Computed values

monoclinic Pt$_3$Au$_2$Cu$_4$ (C2/m, monoclinic), (100) surface plane, 16.0 Å thick by EAM (force field) -> surface formation energy 2.09 J/m2